TaMoO₄ (tantalum molybdenum oxide) (I4₁md, no. 109)
functional: DFT-PBEsol
VRH shear modulus G: 104.8 GPa
Young's modulus (Voigt–Reuss–Hill average): 278.6 GPa
c11: 527.7 GPa
c12: 106.0 GPa
c13: 200.0 GPa
c33: 377.1 GPa

intermetallic ScZr₄In (Cmmm, no. 65)
functional: PET-OMat-S (machine-learned potential)
VRH shear modulus G: 27.12 GPa
Young's modulus (Voigt–Reuss–Hill average): 72.27 GPa
Hill-averaged Poisson ratio: 0.333
longitudinal wave velocity of the polycrystalline aggregate: 4.132 km s⁻¹
transverse acoustic velocity v_T in polycrystalline form: 2.070 km s⁻¹
Debye temperature Θ_D from the average sound velocity: 243.3 K

TiWRu₃Co₂Ni (I2₁2₁2₁, no. 24)
functional: PET-OMat-S (machine-learned potential)
VRH shear modulus G: 107.4 GPa
Young's modulus (Voigt–Reuss–Hill average): 279.2 GPa
highest Γ-point phonon frequency of the simulation cell: 261.8 cm⁻¹
mixing energy relative to TiWRu₃Co₃ and TiWRu₃Ni₃ in the P4̄m2 structure: -3.430 meV/atom
Hill-averaged Poisson ratio: 0.300
longitudinal wave velocity of the polycrystalline aggregate: 5.760 km s⁻¹

CsK₃Ta₃BiO₁₂ (R3̄m, no. 166)
functional: MACE-MPA-0 (machine-learned potential)
VRH shear modulus G: 95.98 GPa
Young's modulus (Voigt–Reuss–Hill average): 233.4 GPa
highest Γ-point phonon frequency of the simulation cell: 771.4 cm⁻¹
Hill-averaged Poisson ratio: 0.216
longitudinal wave velocity of the polycrystalline aggregate: 6.109 km s⁻¹
transverse acoustic velocity v_T in polycrystalline form: 3.677 km s⁻¹

lutetium monosilicide (P2₁/m, no. 11)
functional: PET-MAD-S 1.6 (machine-learned potential)
VRH shear modulus G: 67.59 GPa
Young's modulus (Voigt–Reuss–Hill average): 162.9 GPa
Hill-averaged Poisson ratio: 0.205
longitudinal wave velocity of the polycrystalline aggregate: 4.612 km s⁻¹
transverse acoustic velocity v_T in polycrystalline form: 2.810 km s⁻¹
Debye temperature Θ_D from the average sound velocity: 342.2 K

AgAlTeSe (I2₁2₁2₁, no. 24)
functional: PET-OMat-S+D3(BJ) (machine-learned potential)
VRH shear modulus G: 13.80 GPa
Young's modulus (Voigt–Reuss–Hill average): 38.02 GPa
highest Γ-point phonon frequency of the simulation cell: 374.3 cm⁻¹
mixing energy relative to AgAlSe₂ and AgAlTe₂ in the P4̄m2 structure: 6.034 meV/atom
Hill-averaged Poisson ratio: 0.377
longitudinal wave velocity of the polycrystalline aggregate: 3.650 km s⁻¹

La₂AsTe (P4/mmm, no. 123)
functional: MACE-MPA-0 (machine-learned potential)
VRH shear modulus G: 33.07 GPa
Young's modulus (Voigt–Reuss–Hill average): 83.76 GPa
c11: 102.0 GPa
c12: 59.23 GPa
c13: 16.82 GPa
c33: 147.8 GPa

intermetallic FeCo₄Pd₃Pt₂ (Pmmm, no. 47)
functional: EAM (force field)
VRH shear modulus G: 63.93 GPa
Young's modulus (Voigt–Reuss–Hill average): 173.5 GPa
highest Γ-point phonon frequency of the simulation cell: 254.0 cm⁻¹
mixing energy relative to FeCo₄Pt₅ and FeCo₄Pd₅ in the Pmmm structure: 8.350 meV/atom
Hill-averaged Poisson ratio: 0.357
longitudinal wave velocity of the polycrystalline aggregate: 4.744 km s⁻¹

Y₂RhAl₄Ge₂ (yttrium rhodium aluminum germanide) (I4/mmm, no. 139)
functional: SevenNet-0 (machine-learned potential)
VRH shear modulus G: 21.37 GPa
Young's modulus (Voigt–Reuss–Hill average): 59.33 GPa
c11: 120.5 GPa
c12: 70.27 GPa
c13: 71.74 GPa
c33: 126.2 GPa

Ti3Mo3Ge2Si (P-62m)
functional: SevenNet-l3i5 (machine-learned potential)
VRH shear modulus G: 61.32 GPa
Young's modulus (Voigt–Reuss–Hill average): 166.7 GPa
c11: 285.0 GPa
c12: 163.5 GPa
c13: 159.7 GPa
c33: 243.2 GPa

intermetallic Ta₅WSn₂ (P4̄m2, no. 115)
functional: MACE-MPA-0 (machine-learned potential)
VRH shear modulus G: 71.59 GPa
Young's modulus (Voigt–Reuss–Hill average): 192.9 GPa
highest Γ-point phonon frequency of the simulation cell: 153.2 cm⁻¹
mixing energy relative to W₃Sn and Ta₃Sn in the Pm3̄n structure: -41.86 meV/atom
Hill-averaged Poisson ratio: 0.347
longitudinal wave velocity of the polycrystalline aggregate: 4.499 km s⁻¹

α-tantalum hemicarbide
functional: MACE-MPA-0 (machine-learned potential)
VRH shear modulus G: 130.2 GPa
Young's modulus (Voigt–Reuss–Hill average): 340.5 GPa
c11: 498.1 GPa
c12: 178.0 GPa
c13: 194.9 GPa
c33: 532.1 GPa

Pt4Cu (I4/m)
functional: MEAM (force field)
VRH shear modulus G: 55.23 GPa
Young's modulus (Voigt–Reuss–Hill average): 154.2 GPa
c11: 309.9 GPa
c12: 211.5 GPa
c13: 223.9 GPa
c33: 293.4 GPa

MoCr4 (I4/m)
functional: MACE-MPA-0 (machine-learned potential)
VRH shear modulus G: 106.2 GPa
Young's modulus (Voigt–Reuss–Hill average): 279.0 GPa
c11: 403.0 GPa
c12: 189.0 GPa
c13: 148.1 GPa
c33: 469.6 GPa

Zn3Ga5 (R-3m)
functional: MACE-MPA-0 (machine-learned potential)
VRH shear modulus G: 8.01 GPa
Young's modulus (Voigt–Reuss–Hill average): 22.84 GPa
c11: 55.28 GPa
c12: 45.01 GPa
c13: 50.61 GPa
c33: 69.38 GPa

Cs₂Na₄CuAgO₄ (Cmmm, no. 65)
functional: DFT-PBEsol
remark: doubtful: it relaxed to a cell whose proportions differ from the given one's by over 8%
VRH shear modulus G: 9.06 GPa
Young's modulus (Voigt–Reuss–Hill average): 25.25 GPa
highest Γ-point phonon frequency of the simulation cell: 599.1 cm⁻¹
50th-percentile optical transition energy: 5.493 eV
mixing energy relative to CsNa₂CuO₂ and CsNa₂AgO₂ in the I4/mmm structure: 3.064 meV/atom
Hill-averaged Poisson ratio: 0.393

CdSnAsSb (I2₁2₁2₁, no. 24)
functional: PET-MAD-S 1.6 (machine-learned potential)
VRH shear modulus G: 20.16 GPa
Young's modulus (Voigt–Reuss–Hill average): 52.90 GPa
Hill-averaged Poisson ratio: 0.312
longitudinal wave velocity of the polycrystalline aggregate: 3.615 km s⁻¹
transverse acoustic velocity v_T in polycrystalline form: 1.891 km s⁻¹
Debye temperature Θ_D from the average sound velocity: 199.4 K

intermetallic Ru₂CoAl₃ (I4/mmm, no. 139)
functional: SevenNet-0 (machine-learned potential)
VRH shear modulus G: 58.01 GPa
Young's modulus (Voigt–Reuss–Hill average): 157.4 GPa
c11: 270.0 GPa
c12: 129.2 GPa
c13: 153.0 GPa
c33: 235.9 GPa

Pd₂Sn₄Sb (palladium tin antimonide) (R3̄m, no. 166)
functional: SevenNet-0 (machine-learned potential)
VRH shear modulus G: 12.41 GPa
Young's modulus (Voigt–Reuss–Hill average): 34.67 GPa
c11: 71.98 GPa
c12: 46.30 GPa
c13: 48.70 GPa
c33: 73.28 GPa

CsAgSnCl₆ (cesium silver tin chloride) (P312, no. 149)
functional: DFT-PBEsol
VRH shear modulus G: 4.25 GPa
Young's modulus (Voigt–Reuss–Hill average): 11.61 GPa
c11: 24.23 GPa
c12: 15.76 GPa
c13: 9.97 GPa

Ba3AuAg3 (C2/m)
functional: SevenNet-0 (machine-learned potential)
VRH shear modulus G: 11.99 GPa
Young's modulus (Voigt–Reuss–Hill average): 31.18 GPa
Hill-averaged Poisson ratio: 0.300
longitudinal wave velocity of the polycrystalline aggregate: 2.569 km s⁻¹
transverse acoustic velocity v_T in polycrystalline form: 1.373 km s⁻¹
Debye temperature Θ_D from the average sound velocity: 139.9 K

Sn₂SiGeO₈ (C2, no. 5)
functional: MACE-MPA-0 (machine-learned potential)
VRH shear modulus G: 18.40 GPa
Young's modulus (Voigt–Reuss–Hill average): 40.68 GPa
highest Γ-point phonon frequency of the simulation cell: 943.1 cm⁻¹
Hill-averaged Poisson ratio: 0.105
longitudinal wave velocity of the polycrystalline aggregate: 3.430 km s⁻¹
transverse acoustic velocity v_T in polycrystalline form: 2.278 km s⁻¹

intermetallic Pt₃Ag₇ (Pmm2, no. 25)
functional: EAM (force field)
VRH shear modulus G: 40.46 GPa
Young's modulus (Voigt–Reuss–Hill average): 109.5 GPa
Hill-averaged Poisson ratio: 0.353
longitudinal wave velocity of the polycrystalline aggregate: 3.587 km s⁻¹
transverse acoustic velocity v_T in polycrystalline form: 1.708 km s⁻¹
Debye temperature Θ_D from the average sound velocity: 226.8 K

intermetallic Ba₂Mg₅Ag₅ (Pmmm, no. 47)
functional: SevenNet-0 (machine-learned potential)
VRH shear modulus G: 17.54 GPa
Young's modulus (Voigt–Reuss–Hill average): 46.11 GPa
highest Γ-point phonon frequency of the simulation cell: 229.1 cm⁻¹
Hill-averaged Poisson ratio: 0.314
longitudinal wave velocity of the polycrystalline aggregate: 3.543 km s⁻¹
transverse acoustic velocity v_T in polycrystalline form: 1.845 km s⁻¹

gallium sesquisulfide (I4₁md, no. 109)
functional: DFT-r2SCAN
VRH shear modulus G: 21.84 GPa
Young's modulus (Voigt–Reuss–Hill average): 53.95 GPa
c11: 85.85 GPa
c12: 13.67 GPa
c13: 13.02 GPa
c33: 58.97 GPa

intermetallic HfZr₂Fe₇Co₂ (C2, no. 5)
functional: PET-OMat-S (machine-learned potential)
VRH shear modulus G: 59.15 GPa
Young's modulus (Voigt–Reuss–Hill average): 150.9 GPa
highest Γ-point phonon frequency of the simulation cell: 339.4 cm⁻¹
mixing energy relative to HfZr₂Co₉ and HfZr₂Fe₉ in the R3̄m structure: -2.759 meV/atom
Hill-averaged Poisson ratio: 0.275
longitudinal wave velocity of the polycrystalline aggregate: 4.653 km s⁻¹

Nb4AlC2P (P-6m2)
functional: SevenNet-0 (machine-learned potential)
VRH shear modulus G: 62.03 GPa
Young's modulus (Voigt–Reuss–Hill average): 165.5 GPa
c11: 221.8 GPa
c12: 106.9 GPa
c13: 144.5 GPa
c33: 301.4 GPa

Sr2BaCa3N2Sb2 (Fmmm)
functional: PET-OMat-S (machine-learned potential)
VRH shear modulus G: 39.01 GPa
Young's modulus (Voigt–Reuss–Hill average): 92.56 GPa
highest Γ-point phonon frequency of the simulation cell: 393.0 cm⁻¹
mixing energy relative to SrCa₂NSb and SrBa₂NSb in the P4/mmm structure: 24.68 meV/atom
Hill-averaged Poisson ratio: 0.186
longitudinal wave velocity of the polycrystalline aggregate: 4.819 km s⁻¹

intermetallic La₃YSn₄ (Cm, no. 8)
functional: MACE-MPA-0 (machine-learned potential)
VRH shear modulus G: 26.29 GPa
Young's modulus (Voigt–Reuss–Hill average): 67.89 GPa
highest Γ-point phonon frequency of the simulation cell: 141.7 cm⁻¹
mixing energy relative to LaSn and YSn in the Cmcm structure: 15.51 meV/atom
Hill-averaged Poisson ratio: 0.291
longitudinal wave velocity of the polycrystalline aggregate: 3.697 km s⁻¹

intermetallic La₃Pt₂In₃ (P6̄2m, no. 189)
functional: PET-OMat-S (machine-learned potential)
VRH shear modulus G: 23.73 GPa
Young's modulus (Voigt–Reuss–Hill average): 63.22 GPa
c11: 91.88 GPa
c12: 50.35 GPa
c13: 49.62 GPa
c33: 83.49 GPa

SrCaAg₂F₈ (strontium calcium silver fluoride) (I422, no. 97)
functional: SevenNet-l3i5 (machine-learned potential)
VRH shear modulus G: 24.07 GPa
Young's modulus (Voigt–Reuss–Hill average): 63.87 GPa
highest Γ-point phonon frequency of the simulation cell: 386.9 cm⁻¹
mixing energy relative to CaAgF₄ and SrAgF₄ in the I4/mcm structure: 2.150 meV/atom
Hill-averaged Poisson ratio: 0.327
longitudinal wave velocity of the polycrystalline aggregate: 4.555 km s⁻¹

AgHg₂GaSeS₃ (Cm, no. 8)
functional: DFT-r2SCAN
VRH shear modulus G: 16.35 GPa
Young's modulus (Voigt–Reuss–Hill average): 44.85 GPa
mixing energy relative to AgHg₂GaSe₄ and AgHg₂GaS₄ in the I4̄2m structure: 2.552 meV/atom
Hill-averaged Poisson ratio: 0.371
longitudinal wave velocity of the polycrystalline aggregate: 3.542 km s⁻¹
transverse acoustic velocity v_T in polycrystalline form: 1.602 km s⁻¹